Formula	Case	Method	Work function Φ [eV]
EuPd$_3$	(111)-cut slab, about 7 Å thick, with Sc for the outermost Eu	HSE06	4.45